[r2SCAN+rVV10] Tl4Bi3SbSe8 (space group #166): number of 5s electrons per antimony atom in filled states = 1.9, DOS-weighted average of E − E_VBM over occupied Sb 5s states = -8.57 eV, number of 5p electrons per antimony atom in filled states = 2.4, number of 4p electrons per selenium atom in filled states = 4.5, DOS-weighted average of E − E_VBM over occupied Se 4p states = -2.81 eV
[DFT-r2SCAN] Dy3CoGaS7 (space group #173): number of 5d electrons per dysprosium atom in filled states = 1.8, number of 3d electrons per cobalt atom in filled states = 7.4, DOS-weighted average of E − E_VBM over occupied Co 3d states = -2.49 eV, number of 4s electrons per gallium atom in filled states = 0.9, DOS-weighted average of E − E_VBM over occupied Ga 4s states = -8.05 eV, number of 4p electrons per gallium atom in filled states = 1.7
[DFT-r2SCAN] NiAuBi2 (space group #164): number of 3d electrons per nickel atom in filled states = 9.0, occupied Ni 3d band centre relative to EF = -1.63 eV, number of 5d electrons per gold atom in filled states = 9.7, occupied Au 5d band centre relative to EF = -4.69 eV, number of 6s electrons per bismuth atom in filled states = 1.9, occupied Bi 6s band centre relative to EF = -11.02 eV
[DFT-r2SCAN] Rh7Sn3B2 (space group #65): number of 2p electrons per boron atom in filled states = 2.3, occupied B 2p band centre relative to EF = -5.27 eV
[DFT-r2SCAN] Sc4MoSi3 (space group #140): number of 3d electrons per scandium atom in filled states = 1.9, occupied Sc 3d band centre relative to EF = -1.85 eV, number of 4d electrons per molybdenum atom in filled states = 5.4, occupied Mo 4d band centre relative to EF = -2.18 eV, number of 3p electrons per silicon atom in filled states = 3.2, occupied Si 3p band centre relative to EF = -2.82 eV
[r2SCAN+U] RaNi3V2O8(OH)2 (space group #166): number of 1s electrons per hydrogen atom in filled states = 0.3, DOS-weighted average of E − E_VBM over occupied H 1s states = -7.01 eV
[DFT-r2SCAN] LiCaAs (space group #62): number of 4s electrons per arsenic atom in filled states = 1.7, DOS-weighted average of E − E_VBM over occupied As 4s states = -9.87 eV, number of 4p electrons per arsenic atom in filled states = 5.0, DOS-weighted average of E − E_VBM over occupied As 4p states = -1.78 eV
[DFT-r2SCAN] LaMnCoGe2 (space group #119): number of 5d electrons per lanthanum atom in filled states = 2.3, occupied La 5d band centre relative to EF = -2.57 eV, number of 4f electrons per lanthanum atom in filled states = 0.2, occupied La 4f band centre relative to EF = -1.76 eV, number of 3d electrons per manganese atom in filled states = 5.6, occupied Mn 3d band centre relative to EF = -3.11 eV